FeTi2S2Se2 (space group C2/m) was studied in MACE-MPA-0 (machine-learned potential), where its bulk elastic modulus equals 54 GPa.